Calculated properties

crystal & symmetry & case & functional & shortest distance from W to the nearest W [Å] & shortest distance from W to the nearest Ir [Å] & shortest distance from Ir to the nearest Ir [Å] \\
\hline
Ir (iridium) & Fm$\bar{3}$m, #225 & W randomly substituted for Ir, N$_{defects}$/N$_{sites}$ = 5.8/100 & PBEsol & 2.81 & 2.63 & 2.66 \\